BeMg3N2O (space group No. 123) by HSE06 hybrid DFT (remark: doubtful) -> hole mass (harmonic mean over directions) 1.127 m_e
Mg8SeTe7 (space group Fmm2), +1.5% biaxial strain in the (100) plane by WC -> hole mass (harmonic mean over directions) 0.680 m_e
CO2 (space group No. 136), P = 2 GPa by LAK (remark: doubtful) -> hole mass (harmonic mean over directions) 2.519 m_e
CS14 (space group No. 166), P = 1.5 GPa by mBEEF -> hole mass (harmonic mean over directions) 2.577 m_e
SrBa3Ge2O6 (space group No. 164), -1% (10-10) biaxial strain by rSCAN -> hole mass (harmonic mean over directions) 1.070 m_e
CaMgRb2F6 (space group No. 225) by r2SCAN meta-GGA (remark: doubtful) -> hole mass (harmonic mean over directions) 3.335 m_e
W3Se3S2Te (space group No. 8) by vdW-DF3-opt1 -> hole mass (harmonic mean over directions) 0.908 m_e
2H delafossite GaCuO2, +2% strain along [0001], no Poisson relaxation by mBJ (remark: doubtful) -> hole mass (harmonic mean over directions) 8.297 m_e
AgYO2 (space group No. 194) by r2SCAN meta-GGA (remark: doubtful) -> hole mass (harmonic mean over directions) 1.512 m_e
Zn2BeSeTe2 (space group No. 44) by HSE06 hybrid DFT (remark: doubtful) -> hole mass (harmonic mean over directions) 0.294 m_e
Sr3ZnS4 (space group P4/mmm) by r2SCAN meta-GGA -> hole mass (harmonic mean over directions) 0.834 m_e
CdI3 (space group No. 5) by DFT (PBEsol) -> hole mass (harmonic mean over directions) 1.256 m_e
K2PbMo2O8 (space group R-3m) by r2SCAN meta-GGA -> hole mass (harmonic mean over directions) 1.012 m_e
AuAsSe4 (space group C2/c) by r2SCAN meta-GGA (remark: doubtful) -> hole mass (harmonic mean over directions) 0.836 m_e
C8H8BrNS2 (space group No. 4) by HSE06+D3(BJ) (remark: doubtful) -> hole mass (harmonic mean over directions) 6.581 m_e
Ca4H6BrCl (space group No. 12), +3% uniaxial deformation along [010] by DFT (PBEsol) -> hole mass (harmonic mean over directions) 0.209 m_e, energy relative to the unstrained cell 2.424 meV/atom, uniaxial stress, positive in tension 2.123 GPa